First-principles data

ScZrTaO6 (P42nm), neutral scandium on the zirconium site (ScZr), 36-atom supercell, referenced to the pure elements / SevenNet-0 (machine-learned potential) / formation enthalpy: 1.3 eV
Sc4IrAg3 (R-3m), neutral silver monovacancy (VAg) (next to 3 Ag, 3 Ir and 8 Sc), 32-atom supercell, referenced to the pure elements / DFT-PBEsol / formation enthalpy: 0.9 eV
La2FePdO6 (R-3), neutral iron on the lanthanum site (FeLa), 30-atom supercell, referenced to the pure elements / r2SCAN+rVV10 (remark: not the ground state) / formation enthalpy: 7.0 eV
In7AlP8 (Fmm2), neutral oxygen interstitial (O_i), 32-atom supercell, referenced to the pure elements / DFT-PBEsol / formation enthalpy: -2.2 eV
Ta4MoSSe9 (R3m), neutral sulfur on the selenium site (SSe) (site 1 of 9), 45-atom supercell, referenced to the pure elements / HSE06+D3(BJ) (remark: doubtful: it includes the strain energy of another functional's geometry) / formation enthalpy: -0.4 eV
RbGaBiH (P3m1), neutral hydrogen monovacancy (VH), 36-atom supercell, referenced to the pure elements / MACE-MPA-0 (machine-learned potential) / formation enthalpy: 0.5 eV
In3GaN2As2 (Amm2), neutral indium monovacancy (VIn) (site 1 of 2), 32-atom supercell, referenced to the pure elements / hybrid DFT (HSE06) (remark: doubtful: it includes the strain energy of another functional's geometry) / formation enthalpy: 3.4 eV
Ca2Pt4AgGa3 (P-4m2), neutral Pt vacancy (site 3 of 3), 40-atom cell, from the pure elements / r2SCAN+SOC (remark: doubtful: it includes the strain energy of another functional's geometry) / formation enthalpy: 1.1 eV
ScRh2NiB (P4/mmm), neutral boron monovacancy (VB), 30-atom supercell, referenced to the pure elements / DFT (r2SCAN) / formation enthalpy: 1.2 eV
SrPt3Si2 (P63/mmc), neutral oxygen interstitial (O_i), 36-atom supercell, referenced to the pure elements / DFT (r2SCAN) / formation enthalpy: -3.4 eV
Zr2Ge (P31m), neutral Ge vacancy (site 2 of 2), 27-atom cell, Ge-rich / DFT (r2SCAN) / formation enthalpy: 4.0 eV
Y2AuIn8 (Cmmm), neutral yttrium on the indium site (YIn) (site 3 of 3), 33-atom supercell, referenced to the pure elements / DFT (LDA) (remark: doubtful: it includes the strain energy of another functional's geometry) / formation enthalpy: -0.6 eV
Ba2CuGe3 (Fmmm), neutral barium monovacancy (VBa) (next to 2 Cu and 10 Ge), 24-atom supercell, referenced to the pure elements / hybrid DFT (HSE06) (remark: doubtful: it includes the strain energy of another functional's geometry) / formation enthalpy: 3.5 eV
SrNiTeO6 (P312), neutral H interstitial, 27-atom cell, from the pure elements / hybrid DFT (HSE06) (remark: doubtful: it includes the strain energy of another functional's geometry) / formation enthalpy: -1.4 eV
TaZrS4 (P2/m), neutral zirconium monovacancy (VZr), 24-atom supercell, referenced to the pure elements / rVV10 / formation enthalpy: 4.4 eV
NaSrAs (F-43m), neutral Li interstitial, 24-atom cell, from the pure elements / r2SCAN+D4 (remark: doubtful: it includes the strain energy of another functional's geometry) / formation enthalpy: 1.0 eV